Formula; System; Method; Remark; Solution energy (taking up rock-salt MgO and giving off wurtzite ZnO) [eV per Mg]; Change on doping in the vacuum-level step (face near the dopants minus far face) [eV]
6-cation-layer free-standing (10-10) slab of hexagonal wurtzite ZnO (P63mc); 2x1 cell, bare film, Mg-doped at 1 Zn sites, cell area 34 Å², dopants at the surface cation sites; PBEsol on r²SCAN+rVV10 geometries; not checked against measurements; 0.222; 0.01